At the r2SCAN+rVV10 level, TlCdPuTe3 (Cmcm) shows a Pu 5f electron count per atom (filled states) of 5.4, an occupied Pu 5f band centre relative to the VBM of -0.91 eV, a Te 5s electron count per atom (filled states) of 1.7, an occupied Te 5s band centre relative to the VBM of -10.89 eV, a Te 5p electron count per atom (filled states) of 4.5 and an occupied Te 5p band centre relative to the VBM of -2.26 eV.
According to r2SCAN+rVV10, K3Bi3UTe8 (R-3m) has a U 5f electron count per atom (filled states) of 2.9, an occupied U 5f band centre relative to the VBM of -0.46 eV, a Te 5s electron count per atom (filled states) of 1.8, an occupied Te 5s band centre relative to the VBM of -10.25 eV, a Te 5p electron count per atom (filled states) of 4.6 and an occupied Te 5p band centre relative to the VBM of -1.74 eV.
At the r2SCAN meta-GGA level, Y4GaS2 (Cmcm, orthorhombic) shows a S 3p electron count per atom (filled states) of 4.6 and a centre of gravity of the occupied S 3p states with respect to the Fermi energy of -5.23 eV.
At the r2SCAN meta-GGA level, Ti4Mo2C3P3 (C2/c, monoclinic) shows a Ti 3d electron count per atom (filled states) of 2.9, a centre of gravity of the occupied Ti 3d states with respect to the Fermi energy of -3.15 eV, a Mo 4d electron count per atom (filled states) of 5.1, a centre of gravity of the occupied Mo 4d states with respect to the Fermi energy of -3.77 eV, a C 2p electron count per atom (filled states) of 3.3 and a centre of gravity of the occupied C 2p states with respect to the Fermi energy of -4.25 eV.
According to r2SCAN+rVV10, BaSbAs (Amm2) has an As 4s electron count per atom (filled states) of 1.8, a centre of gravity of the occupied As 4s states with respect to the Fermi energy of -10.44 eV, an As 4p electron count per atom (filled states) of 4.0 and a centre of gravity of the occupied As 4p states with respect to the Fermi energy of -2.54 eV.
According to r2SCAN meta-GGA, Ti2RhIrSb2 (Pm) has a Ti 3d electron count per atom (filled states) of 2.8, an occupied Ti 3d band centre relative to the VBM of -1.73 eV, a Rh 4d electron count per atom (filled states) of 8.4, an occupied Rh 4d band centre relative to the VBM of -2.92 eV, an Ir 5d electron count per atom (filled states) of 8.1 and an occupied Ir 5d band centre relative to the VBM of -3.10 eV.
At the r2SCAN meta-GGA level, Zr2PdGa (Amm2, orthorhombic) shows a Zr 4d electron count per atom (filled states) of 2.9, a centre of gravity of the occupied Zr 4d states with respect to the Fermi energy of -1.92 eV, a Pd 4d electron count per atom (filled states) of 9.1, a centre of gravity of the occupied Pd 4d states with respect to the Fermi energy of -3.92 eV, a Ga 4s electron count per atom (filled states) of 1.2 and a centre of gravity of the occupied Ga 4s states with respect to the Fermi energy of -6.72 eV.
According to r2SCAN meta-GGA, Ba2PdGaAl6 (R-3m) has a Ga 4p electron count per atom (filled states) of 2.6, a centre of gravity of the occupied Ga 4p states with respect to the Fermi energy of -3.07 eV, an Al 3p electron count per atom (filled states) of 2.3 and a centre of gravity of the occupied Al 3p states with respect to the Fermi energy of -3.29 eV.
According to r2SCAN+U, CeMo2SbO9 (C2/c, monoclinic) has a Ce 5d electron count per atom (filled states) of 1.0, an occupied Ce 5d band centre relative to the VBM of -5.61 eV, a Ce 4f electron count per atom (filled states) of 1.2, an occupied Ce 4f band centre relative to the VBM of -0.38 eV, a Mo 4d electron count per atom (filled states) of 3.4 and an occupied Mo 4d band centre relative to the VBM of -6.43 eV.
According to r2SCAN meta-GGA, CaLaAl3O7 (Cmm2) has a La 5d electron count per atom (filled states) of 1.1, an occupied La 5d band centre relative to the VBM of -2.07 eV, a La 4f electron count per atom (filled states) of 0.2, an occupied La 4f band centre relative to the VBM of -1.29 eV, an Al 3p electron count per atom (filled states) of 0.7 and an occupied Al 3p band centre relative to the VBM of -2.83 eV.
At the r2SCAN+rVV10 level, Cs2KInAs2 (Ibam, orthorhombic) shows an In 5p electron count per atom (filled states) of 1.8, an As 4s electron count per atom (filled states) of 1.7, an occupied As 4s band centre relative to the VBM of -9.38 eV, an As 4p electron count per atom (filled states) of 4.3 and an occupied As 4p band centre relative to the VBM of -1.07 eV.
According to r2SCAN meta-GGA, Fe2Pd9Zn (P4/mmm, tetragonal) has a Fe 3d electron count per atom (filled states) of 6.3, a centre of gravity of the occupied Fe 3d states with respect to the Fermi energy of -3.98 eV, a Pd 4d electron count per atom (filled states) of 9.4, a centre of gravity of the occupied Pd 4d states with respect to the Fermi energy of -2.83 eV, a Zn 3d electron count per atom (filled states) of 10 and a centre of gravity of the occupied Zn 3d states with respect to the Fermi energy of -6.97 eV.
At the r2SCAN+rVV10 level, Cs4Th3PuS8 (R-3m) shows a Cs 5p electron count per atom (filled states) of 5.9, a centre of gravity of the occupied Cs 5p states with respect to the Fermi energy of -10.44 eV, a Th 6d electron count per atom (filled states) of 2.5, a Th 5f electron count per atom (filled states) of 0.5, a centre of gravity of the occupied Th 5f states with respect to the Fermi energy of -3.55 eV and a Pu 6d electron count per atom (filled states) of 1.9.
According to r2SCAN+U+rVV10, HfTiI6 (C2/m) has a Hf 5d electron count per atom (filled states) of 2.7, a Ti 3d electron count per atom (filled states) of 2.7, an occupied Ti 3d band centre relative to the VBM of -1.26 eV, an I 5p electron count per atom (filled states) of 5.3 and an occupied I 5p band centre relative to the VBM of -2.60 eV.
At the r2SCAN+rVV10 level, C8H16Cl6O5Re2 (P-1, triclinic) shows a Re 5d electron count per atom (filled states) of 4.4, an occupied Re 5d band centre relative to the VBM of -5.20 eV, a H 1s electron count per atom (filled states) of 0.7, an occupied H 1s band centre relative to the VBM of -5.15 eV, a C 2p electron count per atom (filled states) of 2.9 and an occupied C 2p band centre relative to the VBM of -4.76 eV.
At the r2SCAN meta-GGA level, Ba2EuNbO6 (C2/c, monoclinic) shows a Nb 4d electron count per atom (filled states) of 2.6, an occupied Nb 4d band centre relative to the VBM of -3.76 eV, an O 2p electron count per atom (filled states) of 5.0 and an occupied O 2p band centre relative to the VBM of -2.24 eV.